First-principles data

YCuMnTe3 (Cmcm); DFT-LDA (remark: doubtful: it includes the strain energy of another functional's geometry); formation energy: -0.54 eV per atom
Fe3Ga2Si4 (Cmcm); SevenNet-0 (machine-learned potential); formation energy: -0.37 eV per atom